crystal	system	functional	remark	r(Si-S), bond formed, in the product geometry [Å]
zinc-blende ZnS(110), with one H2S for each top Zn, a third of them split into SH and H	reaction S-H* + SiH3(NiPr2) → S-SiH3* + HNiPr2 (first ligand exchange), 1.22 nm² cell	r²SCAN+rVV10	the reference surface relaxed to a lower form	2.22